DFT (r2SCAN) gives an In atom (with a share of the trapped electrons; neighbours O at 2.19, 2.21, 2.27 and 2.40 Å; nearest metal Zn at 3.09 Å; 2.66 Å from the defect) at interstitial H (charge -1; as a hydroxyl; nearest metals Ga at 2.3 Å, Ga at 2.4 Å, Zn at 2.4 Å, In at 2.6 Å and Zn at 2.7 Å) in amorphous InGaZnO4 (remark: such values missed their lab check, which had only other elements; a learned potential made the glass; it may ionize in a larger cell; metals trap two of the electrons, and in HSE06 such forms are almost never as stable as charge +1; includes a lasting rearrangement of the glass) a ¹¹⁵In NMR quadrupolar coupling parameter C_Q of 129 MHz and an asymmetry parameter η of the electric field gradient tensor of 0.42.